At the r²SCAN0 level, YAlN₂ in P6̄m2 shows a calculated VBM–CBM gap of 2.4 eV.

At the DFT (PBEsol) level, MoAs in I41md shows an average DOS within approximately ±0.2 eV of the Fermi level of 0.703 states/eV per atom, an average vF of 3.475 10⁵ m/s, a Voigt–Reuss–Hill shear modulus of 90.78 GPa, a Hill-averaged Young's modulus of 237.2 GPa, an elastic stiffness constant C11 of 323.5 GPa and an elastic stiffness constant C12 of 171.2 GPa.

According to DFT (PBE), FeMnPdNi in Pmmm (-2% uniaxial strain along [010]) has a maximum first-shell Mn–neighbour separation r_max of 2.669 Å and a mean transverse normal strain of 0.744 %.

According to DFT (r2SCAN), Ta₂NbN₃ in P3̄m1 (remark: doubtful: it includes the strain energy of another functional's geometry) has an E_form of -1.1 eV per atom.

According to rev-vdW-DF2, PbTiSe₃ in R3m has a crystal density of 6.562 g cm⁻³, a ⟨dNN⟩ of 2.667 Å, a lattice parameter along the a axis of 3.744 Å, a c of 30.77 Å and a ⟨d⟩ from the Se site to its 3 NNs of 2.660 Å.

At the MACE-MPA-0 (machine-learned potential) level, CeAg2P2 in P4/nmm (remark: without LO-TO splitting) shows an ω_max(Γ) of 336 1/cm.

According to MACE-MPA-0 (machine-learned potential), Cd₂ZnSSe₂ in Cm has a mean atomic volume of 27 A^3/atom.

According to PET-MAD-S 1.6+D3(BJ) (machine-learned potential), In₄TeSe₂S in P3m1 has an E_form of -0.6 eV per atom.

At the DFT (r2SCAN) level, Ge₂STe in Cm (-2% biaxial strain in the (001) plane) (remark: doubtful) shows a lattice parameter along the a axis of 7.550 Å.

At the rev-vdW-DF2 level, Pd₂Se₃S in P2₁ (-0.75% biaxial strain in the (001) plane) shows a lattice parameter along the a axis of 5.842 Å, a lattice parameter b of 5.744 Å, a c of 7.392 Å, a crystal density of 6.451 g cm⁻³, a ⟨dNN⟩ of 2.367 Å and a minimum distance from Se to its nearest neighbors of 2.270 Å.

According to DFT (PBEsol), CaRh₂O₄ in Fd3̄m (+1.5% uniaxial strain along [111]) has a calculated direct gap Eg,dir of 1.216 eV.

According to DFT (PBEsol), AsAlN2 in P3m1 has a mean atomic volume of 14 A^3/atom.

At the DFT (PBEsol) level, BaPbNb2O6 in P4/mmm (remark: without LO-TO splitting) shows an ω_max(Γ) of 581 1/cm.

According to TPSS, wurtzite MgS in P63mc has an electron band mass of 0.27 m0.

According to DFT (PBEsol), Au₃Al in Pm3̄m has an E_form of -0.2 eV per atom.

At the DFT (PBE) level, Sn₂SSe in Pmm2 (+1.5% uniaxial strain along [001]) shows a lattice parameter along the a axis of 4.168 Å, a lattice parameter b of 5.965 Å, a c of 4.362 Å, a crystal density of 5.335 g cm⁻³, a ⟨dNN⟩ of 2.837 Å and a minimum distance from Sn to its nearest neighbors of 2.763 Å.